Computed values

MgZnO2 [P3m1, no. 156] by MACE-MPA-0 (machine-learned potential) → E_form -2.2 eV atom⁻¹